Simulation summary

With RPBE//rev-vdW-DF2, we obtain for the HI adsorbate on Mo(110) (remark: the same calculation in rev-vdW-DF2 missed its lab check on binding energies; some starts fell apart, so it may be short-lived) a free energy of adsorption with harmonic vibrational contributions at 200 °C and 10 Pa of 0.78 eV, a free energy of adsorption with harmonic vibrational contributions at 300 °C and 10 Pa of 1.00 eV and a free energy of adsorption with harmonic vibrational contributions at 400 °C and 10 Pa of 1.22 eV. Calculations on atomic F adsorbed on Mo/Si-terminated tetragonal MoSi2(110) with optB88-vdW//rev-vdW-DF2 (remark: the same calculation in rev-vdW-DF2 missed its lab check on binding energies) yield a free energy of adsorption with harmonic vibrational contributions at 200 °C and 10 Pa of -3.94 eV, a free energy of adsorption with harmonic vibrational contributions at 300 °C and 10 Pa of -3.74 eV and a free energy of adsorption with harmonic vibrational contributions at 400 °C and 10 Pa of -3.53 eV.